First-principles data

## orthorhombic V5Pd (space group Cmmm, No. 65), uniaxial strain ∥ [001]: -2.25%
MS-B86bl results
DOS within ~0.2 eV of EF: 0.889 states/eV per atom

## hexagonal V2GaN (space group P63/mmc, No. 194)
r2SCAN+D3(BJ)-ATM results
DOS within ~0.2 eV of EF: 0.761 states/eV per atom

## trigonal PbSi3 (space group P3m1, No. 156), at the lattice parameters of SnSi3
r2SCAN meta-GGA results
DOS within ~0.2 eV of EF: 0.150 states/eV per atom
Fermi velocity averaged over the Fermi surface: 3.809 10⁵ m/s

## Cu3Au-type TaIr3
HSE06 hybrid DFT results
DOS within ~0.2 eV of EF: 0.214 states/eV per atom
Fermi velocity averaged over the Fermi surface: 8.491 10⁵ m/s

## tetragonal Pt2CuIn (space group I4/mmm, No. 139)
HSE06 hybrid DFT results
DOS within ~0.2 eV of EF: 0.225 states/eV per atom
Fermi velocity averaged over the Fermi surface: 11.74 10⁵ m/s

## trigonal NbMoSe2Te2 (space group P3m1, No. 156)
optB88-vdW results
DOS within ~0.2 eV of EF: 0.568 states/eV per atom
highest spin moment of any atom: 0.027 Bohr magnetons

## orthorhombic TiMoAuAl (space group Pmmm, No. 47)
rSCAN results
DOS within ~0.2 eV of EF: 0.618 states/eV per atom
Fermi velocity averaged over the Fermi surface: 3.264 10⁵ m/s

## tetragonal AgNbMoAl (space group P4mm, No. 99)
HSE06 hybrid DFT results
DOS within ~0.2 eV of EF: 0.570 states/eV per atom
Fermi velocity averaged over the Fermi surface: 4.236 10⁵ m/s